Calculated properties

Within PET-OMAD-S (machine-learned potential), Ni₃RhSi₈ (Pm3̄m) is found to have a shear modulus (VRH average) of 55.77 GPa, a polycrystalline Young's modulus (Hill) of 149.5 GPa, a highest Gamma-point phonon wavenumber of the calculated cell of 440.5 cm-1, a mixing energy relative to NiSi₂ and RhSi₂ in the Fm3̄m structure of -21.55 meV atom⁻¹, a VRH Poisson's ratio of 0.340 and a v_L (polycrystal) of 6.674 km/s.
Within PET-OMat-S (machine-learned potential), Co2GeS4 (I-42m) (remark: doubtful: it relaxed to a cell whose proportions differ from the given one's by over 8%) is found to have a shear modulus (VRH average) of 16.22 GPa, a polycrystalline Young's modulus (Hill) of 42.95 GPa, a VRH Poisson's ratio of 0.324, a v_L (polycrystal) of 3.953 km/s, a transverse elastic wave velocity in the polycrystal of 2.018 km/s and a θ_D from elastic constants of 252.4 K.
PdCo8 (I4/mmm) was studied in EAM (force field), where its shear modulus (VRH average) equals 56.68 GPa, its polycrystalline Young's modulus (Hill) equals 153.4 GPa, its elastic stiffness c11 equals 274.1 GPa, its elastic stiffness c12 equals 92.93 GPa, its elastic stiffness c13 equals 155.3 GPa and its elastic stiffness c33 equals 208.3 GPa.
FeCo₂Pt (P4/mmm) was studied in EAM (force field), where its shear modulus (VRH average) equals 48.36 GPa, its polycrystalline Young's modulus (Hill) equals 133.3 GPa, its elastic stiffness c11 equals 213.5 GPa, its elastic stiffness c12 equals 166.6 GPa, its elastic stiffness c13 equals 170.1 GPa and its elastic stiffness c33 equals 201.3 GPa.
Within SevenNet-0 (machine-learned potential), TiTaNb₆ (Amm2) is found to have a shear modulus (VRH average) of 8.68 GPa, a polycrystalline Young's modulus (Hill) of 25.60 GPa, a VRH Poisson's ratio of 0.474, a v_L (polycrystal) of 4.461 km/s, a transverse elastic wave velocity in the polycrystal of 0.982 km/s and a θ_D from elastic constants of 127.2 K.
Li₂SrI₄ (C2/m) was studied in PET-OMat-S (machine-learned potential), where its shear modulus (VRH average) equals 4.42 GPa, its polycrystalline Young's modulus (Hill) equals 11.52 GPa, its VRH Poisson's ratio equals 0.302, its v_L (polycrystal) equals 2.095 km/s, its transverse elastic wave velocity in the polycrystal equals 1.117 km/s and its θ_D from elastic constants equals 108.0 K.
Within SevenNet-l3i5 (machine-learned potential), LaZnAuAg (R3m) is found to have a shear modulus (VRH average) of 18.86 GPa, a polycrystalline Young's modulus (Hill) of 52.00 GPa, an elastic stiffness c11 of 118.8 GPa, an elastic stiffness c12 of 66.88 GPa, an elastic stiffness c13 of 56.80 GPa and an elastic stiffness c33 of 73.27 GPa.
Ti₃SnC (Pm3̄m) was studied in PET-OMAD-S (machine-learned potential), where its shear modulus (VRH average) equals 64.74 GPa, its polycrystalline Young's modulus (Hill) equals 169.6 GPa, its elastic stiffness c11 equals 260.8 GPa, its elastic stiffness c12 equals 92.91 GPa, its elastic stiffness c44 equals 54.37 GPa and its VRH Poisson's ratio equals 0.310.
Within DFT (r2SCAN), alpha-boron (under an applied pressure of 5 GPa) is found to have a shear modulus (VRH average) of 219.8 GPa, a polycrystalline Young's modulus (Hill) of 502.3 GPa, an elastic stiffness c11 of 502.4 GPa, an elastic stiffness c12 of 123.2 GPa and an elastic stiffness c13 of 50.06 GPa. As measured, B (phase not stated) at ambient pressure has a shear modulus of 165.3 GPa (fiber). As measured, B (β, R-3m) at ambient pressure has a Young's modulus of 440 GPa.
TlGeI₃ (R3̄) was studied in PET-OMat-S (machine-learned potential), where its shear modulus (VRH average) equals 3.06 GPa, its polycrystalline Young's modulus (Hill) equals 7.79 GPa, its elastic stiffness c11 equals 7.29 GPa, its elastic stiffness c12 equals 3.38 GPa, its elastic stiffness c13 equals 4.92 GPa and its elastic stiffness c33 equals 13.17 GPa.
Within PET-MAD-S 1.6 (machine-learned potential), YAgSe₂ (P4̄2₁m) is found to have a shear modulus (VRH average) of 28.66 GPa, a polycrystalline Young's modulus (Hill) of 73.32 GPa, an elastic stiffness c11 of 89.95 GPa, an elastic stiffness c12 of 39.20 GPa, an elastic stiffness c13 of 39.84 GPa and an elastic stiffness c33 of 80.97 GPa.
RbKTe (P4/nmm) was studied in DFT-PBEsol, where its shear modulus (VRH average) equals 6.54 GPa, its polycrystalline Young's modulus (Hill) equals 16.85 GPa, its elastic stiffness c11 equals 22.16 GPa, its elastic stiffness c12 equals 5.14 GPa and its elastic stiffness c13 equals 10.16 GPa.
TiSiN2O (Cc) was studied in PET-OMAD-S (machine-learned potential), where its shear modulus (VRH average) equals 44.79 GPa, its polycrystalline Young's modulus (Hill) equals 116.7 GPa, its VRH Poisson's ratio equals 0.302, its v_L (polycrystal) equals 7.475 km/s, its transverse elastic wave velocity in the polycrystal equals 3.979 km/s and its θ_D from elastic constants equals 548.1 K.
VNIF₃ (P1̄) was studied in rVV10, where its shear modulus (VRH average) equals 8.88 GPa, its polycrystalline Young's modulus (Hill) equals 23.24 GPa and its VRH Poisson's ratio equals 0.308.
MgGa₃ (Pm3̄m) was studied in PET-OMAD-S (machine-learned potential), where its shear modulus (VRH average) equals 12.41 GPa, its polycrystalline Young's modulus (Hill) equals 34.56 GPa, its elastic stiffness c11 equals 73.52 GPa, its elastic stiffness c12 equals 43.82 GPa, its elastic stiffness c44 equals 11.00 GPa and its VRH Poisson's ratio equals 0.393.
molybdenum phosphide (P6̄m2) was studied in PET-OMAD-S (machine-learned potential), where its shear modulus (VRH average) equals 111.8 GPa, its polycrystalline Young's modulus (Hill) equals 286.5 GPa, its elastic stiffness c11 equals 301.5 GPa, its elastic stiffness c12 equals 126.3 GPa, its elastic stiffness c13 equals 185.7 GPa and its elastic stiffness c33 equals 427.4 GPa.
Within PET-OMat-S (machine-learned potential), CaMg3Sb2N6 (P1) is found to have a shear modulus (VRH average) of 51.04 GPa, a polycrystalline Young's modulus (Hill) of 131.7 GPa, a VRH Poisson's ratio of 0.290, a v_L (polycrystal) of 6.464 km/s, a transverse elastic wave velocity in the polycrystal of 3.517 km/s and a θ_D from elastic constants of 476.0 K.
Within PET-OMAD-S (machine-learned potential), In2BAlAs4 (R3m) is found to have a shear modulus (VRH average) of 28.26 GPa, a polycrystalline Young's modulus (Hill) of 74.13 GPa, an elastic stiffness c11 of 97.53 GPa, an elastic stiffness c12 of 46.92 GPa, an elastic stiffness c13 of 40.44 GPa and an elastic stiffness c33 of 146.1 GPa.
potassium selenate (I4/mmm) was studied in DFT-PBEsol, where its shear modulus (VRH average) equals 35.62 GPa, its polycrystalline Young's modulus (Hill) equals 87.87 GPa, its elastic stiffness c11 equals 148.5 GPa, its elastic stiffness c12 equals 33.24 GPa, its elastic stiffness c13 equals 19.09 GPa and its elastic stiffness c33 equals 80.12 GPa.
Within DFT-PBEsol, Mg2SeTe (P4/mmm) is found to have a shear modulus (VRH average) of 37.42 GPa, a polycrystalline Young's modulus (Hill) of 91.87 GPa, an elastic stiffness c11 of 106.0 GPa, an elastic stiffness c12 of 33.72 GPa and an elastic stiffness c13 of 28.27 GPa.
Within PET-MAD-S 1.6+D3(BJ) (machine-learned potential), LuHAt₂ (P6₃/mmc) is found to have a shear modulus (VRH average) of 20.39 GPa, a polycrystalline Young's modulus (Hill) of 50.93 GPa, an elastic stiffness c11 of 97.37 GPa, an elastic stiffness c12 of 28.38 GPa, an elastic stiffness c13 of 8.98 GPa and an elastic stiffness c33 of 45.39 GPa.
TiIrHgAl (F4̄3m) was studied in PET-MAD-S 1.6 (machine-learned potential), where its shear modulus (VRH average) equals 25.02 GPa, its polycrystalline Young's modulus (Hill) equals 71.43 GPa, its elastic stiffness c11 equals 175.7 GPa, its elastic stiffness c12 equals 157.5 GPa, its elastic stiffness c44 equals 47.91 GPa and its VRH Poisson's ratio equals 0.427.
Within PET-MAD-S 1.6 (machine-learned potential), Ta₆CN₅ (Amm2) is found to have a shear modulus (VRH average) of 165.5 GPa, a polycrystalline Young's modulus (Hill) of 412.6 GPa, a VRH Poisson's ratio of 0.247, a v_L (polycrystal) of 5.935 km/s, a transverse elastic wave velocity in the polycrystal of 3.441 km/s and a θ_D from elastic constants of 502.8 K.
Ca₂AgAu₄Sb₃ (P4̄m2) was studied in PET-MAD-S 1.6 (machine-learned potential), where its shear modulus (VRH average) equals 14.33 GPa, its polycrystalline Young's modulus (Hill) equals 40.20 GPa, its elastic stiffness c11 equals 91.97 GPa, its elastic stiffness c12 equals 42.26 GPa, its elastic stiffness c13 equals 62.05 GPa and its elastic stiffness c33 equals 121.3 GPa.